As4HgMgSi2(110) in I-4, tetragonal, As termination above HgSi, from the bulk band edges / r2SCAN / E_vac − E_CBM 4.25 eV
quartz (silicon(IV) oxide) in P3_221, trigonal, fluorine–aluminum complex (F_O–Al_Si) / PBE0 / E_bind ((Al_Si–F_O)^{+1} from Al_Si^{0} + F_O^{+1}, positive if bound) 0.93 eV / E_bind ((Al_Si–F_O)^{0} from Al_Si^{-1} + F_O^{+1}, positive if bound) 2.18 eV / E_bind ((Al_Si–F_O)^{-2} from Al_Si^{-1} + F_O^{-1}, positive if bound) -0.91 eV
BaKO7Si2Y in P2_1/c, monoclinic, fluorine replacing oxygen, 4e position (0.26, 0.54, 0.63), grown under conditions most conducive to this defect / r2SCAN with HSE06 band edges / defect formation energy at mid-gap 0.22 eV
Li4GeO4 in Cmcm, Cl on O's site, site 8f at 0 0.2 0.51 / r2SCAN with HSE06 band edges / number of unpaired electrons per defect of charge +1 0.00 / number of unpaired electrons per defect of charge 0 1 / number of unpaired electrons per defect of charge -1 0.00
beta-dinickel diphosphate(11-1), 2 O termination above P / r2SCAN+U / magnetization integrated within the sphere around each topmost Ni atom 1.63 μ_B
CsHgLiS2 in Cmme, orthorhombic, mercury vacancy, at the defect's most favorable μ limit / r2SCAN+rVV10 with HSE06 band edges / defect formation energy at mid-gap 0.41 eV
olivine magnesium orthogermanate, lithium replacing magnesium, 4a (0, 0, 0), allowed μ_i giving the lowest defect ΔH_f / r2SCAN with HSE06 band edges (remark: further charges may be stable) / defect formation energy at mid-gap 0.70 eV
La21Mn8C12Sb7 in Fm-3m, (110) surface, ending in 2 Sb over 2 La and 4 La / r2SCAN / magnetization integrated within the sphere around each topmost Mn atom 3.08 μ_B
BiBrCdS2 in C2/m, monoclinic, iron replacing cadmium, 2a (0, 0, 0), allowed μ_i giving the lowest defect ΔH_f / r2SCAN with HSE06 band edges / energy of formation for net charge +4 with the electron chemical potential at the VBM -2.15 eV / energy of formation for net charge +3 with the electron chemical potential at the VBM -1.49 eV / energy of formation for net charge +2 with the electron chemical potential at the VBM -1.10 eV / energy of formation for net charge +1 with the electron chemical potential at the VBM -0.79 eV / energy of formation for net charge 0 with the electron chemical potential at the VBM 0.38 eV / energy of formation for net charge -1 with the electron chemical potential at the VBM 2.84 eV
GaLaPd in Pnma, orthorhombic, neutral lanthanum vacancy, La-rich chemical potentials / r2SCAN / unrelaxed formation energy E_f 3.18 eV / variation of the total magnetic moment 0.0 μ_B
SSeSi in P2_1/c, monoclinic, nitrogen replacing selenium, at the defect's most favorable μ limit / r2SCAN+rVV10 with HSE06 band edges (remark: further charges may be stable) / energy of formation for net charge 0 with the electron chemical potential at the VBM 2.39 eV / energy of formation for net charge -1 with the electron chemical potential at the VBM 3.49 eV
ThRu2Si2 in I4/mmm, dilute Ga solute / r2SCAN (remark: it replaces Si) / dissolution energy at saturation -0.06 eV / solute-induced volume change 2.6 Å³ per solute atom
Ca2PdGe3 in P6/mmm, (10-10) surface, ending in 2 Ca over PdGe and, on the other side, ending in PdGe over 2 Ge / r2SCAN / average surface energy 1.31 J/m2 / half the trace of the mean surface stress tensor (tensile positive) 0.4 N/m
Rh2O3(II)-type gallium sesquioxide, oxygen self-interstitial / DD-RSH-CAM / trap level E_t − E_v (+2/0) 2.04 eV / trap depth E_c − E_t (+2/0) 3.41 eV / trap level E_t − E_v (0/−2) 4.35 eV / trap depth E_c − E_t (0/−2) 1.10 eV
Br7Nb3S in P3m1, trigonal, oxygen replacing bromine, 3d site at (0.83, 0.17, 0.73) / r2SCAN+rVV10 with HSE06 band edges / trap level E_t − E_v (+1/0) 0.38 eV / trap depth E_c − E_t (+1/0) 1.23 eV / trap level E_t − E_v (0/−1) 1.22 eV / trap depth E_c − E_t (0/−1) 0.39 eV
CuNbO3 in P2_1/c, monoclinic / r2SCAN / formation energy -2.10 eV/atom